BiGeTe3 in No. 162 was studied in QSGW, where its theoretical band gap equals 0.89 eV.
Within HSE06 hybrid DFT, As4KN3O6 in No. 191 is found to have a theoretical band gap of 4.24 eV.
A neutral Se vacancy in In2TeSe2 in I41md (Se-rich) was studied in r2SCAN meta-GGA, where its formation enthalpy equals 2.00 eV.
Within r²SCAN+rVV10, the (103) surface of Ag2HgSnSe4 in I-4 is found to have a surface formation energy of 0.44 J/m^2.
Within HSE06 hybrid DFT, PdPt31S32 in No. 71 is found to have a theoretical band gap of 1.53 eV.
A neutral Se vacancy (V_Se) in AgCd2GaS2Se2 in No. 8 was studied in r²SCAN+rVV10, where its change in net spin moment caused by a single vacancy equals 0.00 μB.
Within r2SCAN meta-GGA, ThIr in Cmcm is found to have a ρ of 15.02 g/cm^3, an energy relative to the most stable decomposition products of -181 meV per atom, a crystal binding energy relative to isolated atoms of 7.62 eV atom⁻¹ and a N(EF) of 0.59 per eV per atom.
Bi3O12SbW2 in No. 1 was studied in r²SCAN+rVV10, where its atomic volume equals 13.4 Å^3/atom.
Within r2SCAN meta-GGA, interstitial H in IrSi64 in R-3m is found to have an interstitial hydrogen binding energy of -0.10 eV, a relaxation volume of one H interstitial of 3.8 Å^3 and a change in total magnetic moment of the cell on adding one H atom of 0.00 μB.
Within r²SCAN+U, Ba15Cu8O24Sr in No. 5 is found to have a ρ of 6.22 g/cm^3 and an energy relative to the most stable decomposition products of 4 meV per atom.
The (0001) face of O2RbSc in No. 194 was studied in r2SCAN meta-GGA (remark: may be polar), where its surface formation energy equals 2.40 J/m^2.
Interstitial He in Zr3Cu3O in Fd-3m was studied in r2SCAN meta-GGA (remark: in a cell of 28 atoms), where its interstitial helium binding energy equals -2.35 eV and its relaxation volume of one He interstitial equals 2.6 Å^3.